CaRhN (P4/mmm, no. 123), (110) surface, thickness t = 10.1 Å by HSE06 -> density of states within about 0.2 eV of the Fermi level 0.300 states/eV per atom
Zr<sub>6</sub>NO<sub>2</sub> (Pnnm, no. 58), (001) surface, thickness t = 14.6 Å by HSE06 -> density of states within about 0.2 eV of the Fermi level 0.430 states/eV per atom
U2Ni2Sn (P4/mbm) by PBEsol -> density of states within about 0.2 eV of the Fermi level 1.687 states/eV per atom, spin polarisation near the Fermi level 53.29 %, largest spin moment on one atom 0.718 μB
Ni<sub>2</sub>Zn<sub>2</sub>Ge (P-3m1, no. 164) by PBEsol -> density of states within about 0.2 eV of the Fermi level 0.430 states/eV per atom, shear modulus (Hill average) 61.80 GPa, Young's modulus (Hill average) 161.8 GPa, elastic constant C11 233.6 GPa, elastic constant C12 116.0 GPa, elastic constant C13 80.89 GPa
La<sub>2</sub>CoNiO<sub>6</sub> (R-3, no. 148), (11-20) surface, thickness t = 10.9 Å by vdW-DF-cx -> density of states within about 0.2 eV of the Fermi level 0.643 states/eV per atom, largest spin moment on one atom 1.371 μB
YCoSn (Pnma, no. 62), (100) surface, thickness t = 7.2 Å by r2SCAN -> density of states within about 0.2 eV of the Fermi level 0.534 states/eV per atom
TiMo<sub>2</sub>SiC<sub>4</sub> (P3m1, no. 156) by EV93 -> density of states within about 0.2 eV of the Fermi level 0.247 states/eV per atom
TaIr<sub>2</sub>Cu (I4/mmm, no. 139) by mBEEF -> density of states within about 0.2 eV of the Fermi level 0.520 states/eV per atom, mean Fermi velocity 5.341 10⁵ m/s
Fe<sub>2</sub>Co (Fmmm, no. 69), (001) surface, thickness t = 11.9 Å by PBEsol (remark: doubtful) -> density of states within about 0.2 eV of the Fermi level 0.873 states/eV per atom
Mg<sub>4</sub>In<sub>5</sub>Ga (P4/mmm, no. 123), (101) surface, thickness t = 12.8 Å by PBEsol (remark: doubtful: the cells may differ in a second way, such as a distortion that only some of them made, so their differences needn't come from the stated change) -> density of states within about 0.2 eV of the Fermi level 0.427 states/eV per atom
Pt<sub>7</sub>Ni<sub>4</sub> (P-1, no. 2), (100) surface, thickness t = 9.1 Å by PBEsol -> density of states within about 0.2 eV of the Fermi level 1.627 states/eV per atom, spin polarisation near the Fermi level -39.06 %, largest spin moment on one atom 0.823 μB
Sc<sub>4</sub>Ru<sub>3</sub>Ga (R-3m, no. 166) by WC -> density of states within about 0.2 eV of the Fermi level 0.490 states/eV per atom
Ti2NbIn (P4/mmm), (110) surface, 9.4 Å film by HSE06 -> density of states within about 0.2 eV of the Fermi level 0.950 states/eV per atom
Au<sub>5</sub>Sn<sub>2</sub>Sb<sub>2</sub> (C2/m, no. 12), (010) surface, thickness t = 4.4 Å by r2SCAN (remark: doubtful) -> density of states within about 0.2 eV of the Fermi level 0.443 states/eV per atom
Zr<sub>3</sub>C<sub>2</sub>O (C2/m, no. 12), (010) surface, thickness t = 9.8 Å by BEEF-vdW -> density of states within about 0.2 eV of the Fermi level 0.420 states/eV per atom
Zr<sub>6</sub>PdSe<sub>2</sub>, (10-10)-oriented film, ~13 Å thick, indexed on the ordered crystal's axes, outermost Zr replaced by Ti by PBEsol -> density of states within about 0.2 eV of the Fermi level 0.868 states/eV per atom, spin polarisation near the Fermi level 22.04 %, largest spin moment on one atom 0.852 μB
Ru<sub>2</sub>IrSi<sub>3</sub> (P4/mmm, no. 123), (101) surface, thickness t = 8.4 Å by PBEsol -> density of states within about 0.2 eV of the Fermi level 0.450 states/eV per atom
V<sub>9</sub>Ir (C2/m, no. 12), (010) surface, thickness t = 4.2 Å by HSE06 -> density of states within about 0.2 eV of the Fermi level 1.075 states/eV per atom
MoNiCu<sub>2</sub> (P4mm, no. 99), (110) surface, thickness t = 9.1 Å by HSE12s -> density of states within about 0.2 eV of the Fermi level 0.522 states/eV per atom
Ba<sub>3</sub>Zn<sub>4</sub>Ge<sub>2</sub> (C2/m, no. 12), (010) surface, thickness t = 8.8 Å by HSE06 -> density of states within about 0.2 eV of the Fermi level 0.489 states/eV per atom
SbVS4 (P2/m), sheet, 1 layer by rev-vdW-DF2 (remark: doubtful) -> density of states within about 0.2 eV of the Fermi level 0.343 states/eV per atom
MgTaRu<sub>2</sub> (Fm-3m, no. 225), (110) surface, thickness t = 4.4 Å by LDA -> density of states within about 0.2 eV of the Fermi level 1.374 states/eV per atom
Ba<sub>2</sub>N (R-3m, no. 166), (11-20) surface, thickness t = 3.9 Å by PBEsol -> density of states within about 0.2 eV of the Fermi level 0.471 states/eV per atom
PdNiGe (P-62m, no. 189), (10-10) surface, thickness t = 5.4 Å by r²SCAN+rVV10 -> density of states within about 0.2 eV of the Fermi level 0.469 states/eV per atom
Eu2PBr (R-3m), (10-10) surface, 7.3 Å film by PBEsol -> density of states within about 0.2 eV of the Fermi level 1.831 states/eV per atom, spin polarisation near the Fermi level 99.84 %, largest spin moment on one atom 6.914 μB
CeTiGe (P4/nmm, no. 129), (100) surface, thickness t = 6.0 Å by PBEsol -> density of states within about 0.2 eV of the Fermi level 2.828 states/eV per atom, spin polarisation near the Fermi level 42.04 %, largest spin moment on one atom 0.924 μB
CaPtGe (Imm2, no. 44), (100) surface, thickness t = 10.8 Å by LDA -> density of states within about 0.2 eV of the Fermi level 0.430 states/eV per atom
Ta<sub>4</sub>WC<sub>5</sub> (C2/m, no. 12) by vdW-DF-cx -> density of states within about 0.2 eV of the Fermi level 0.327 states/eV per atom
Ag<sub>3</sub>Al<sub>5</sub> (Cm, no. 8) by LDA -> density of states within about 0.2 eV of the Fermi level 0.264 states/eV per atom
YPdGa<sub>2</sub> (Cmcm, no. 63), (010) surface, thickness t = 15.0 Å by vdW-DF3-opt1 -> density of states within about 0.2 eV of the Fermi level 0.508 states/eV per atom
Sc2Ru3Al (Cmmm) by optB88-vdW -> density of states within about 0.2 eV of the Fermi level 0.821 states/eV per atom
Rh3In4 (R-3m), (0001) surface, 14.5 Å film by vdW-DF-cx -> density of states within about 0.2 eV of the Fermi level 0.500 states/eV per atom